First-principles data

cobalt silicide (CoSi) in P213, cubic, self-supporting film (orientation (100), thickness 1.75 nm), 32 atomic planes, top and bottom both Co/Si-terminated, each 0.87 Å from the next Co/Si layer inward as cut, ordered overlayer of 5.2 N adatoms per nm² on the upper surface / DFT (r2SCAN) (remark: not checked against measurements; magnetic here, unlike the bulk, perhaps spuriously) / adsorption energy per N atom (against ½ N2, negative if bound, without zero-point energy) -0.02 eV